DFT results

Formula & Symmetry & Case & Functional & Remark & Electron work function [eV] \\
\hline
(110) Ti$_2$WAl surface & P4/mmm & 11.4 Å thick film & r²SCAN+rVV10 & - & 4.67 \\
(110) Zr$_3$Ti$_2$Zn surface & P4/mmm & 6.4 Å thick film & PBEsol & - & 3.93 \\
TiZrTaSe$_6$ & - & Co$_{Ti}$ defect in a sheet, site fraction 1/4 & optPBE-vdW & - & 5.26 \\
(110) Mg$_3$IrAu$_2$ surface & P4/mmm & 6.6 Å thick film & MS0 & - & 4.27 \\
(11$\bar{2}$0) HfTaB$_4$ surface & P6/mmm & 7.8 Å thick film & HSE06 & - & 4.96 \\
(11$\bar{2}$0) Mg$_2$CoSn surface & P6$_3$/mmc & 8.8 Å thick film & r2SCAN & - & 4.20 \\
(11$\bar{2}$0) Hf$_6$SnC surface & R$\bar{3}$ & 4.2 Å thick film & r2SCAN & - & 3.65 \\
ScTaN2 & P63/mmc & (11-20) surface, 7.6 Å film & PBEsol & - & 3.57 \\
(100) HfNi$_2$Si$_2$ surface & P4/nmm & 3.7 Å thick film & r2SCAN & - & 4.45 \\
(10$\bar{1}$0) Y$_3$Co$_2$ surface & P$\bar{3}$m1 & 11.9 Å thick film & LDA & - & 3.50 \\
(100) BaAuZnGa$_2$ surface & I$\bar{4}$m2 & 6.9 Å thick film & r2SCAN & - & 3.29 \\
HfZrTi$_2$Se$_8$ & - & Br$_{Se}$ defect (next to 2 Ti and 1 Zr) in a sheet, site fraction 1/32 & GAM & - & 5.06 \\
(110) Hf$_5$Co$_4$Pd surface & P4/mmm & 8.8 Å thick film & r²SCAN+rVV10 & - & 4.11 \\
(100) Al$_3$PAsSb surface & C222$_1$ & 8.7 Å thick film & r2SCAN & - & 4.78 \\
(100) Mo$_2$Rh$_2$Pt$_5$ surface & C2/m & 8.2 Å thick film & HSE06 & - & 4.95 \\
(110) Cr$_5$Ir surface & P4/mmm & 6.0 Å thick film & r2SCAN & doubtful & 4.95 \\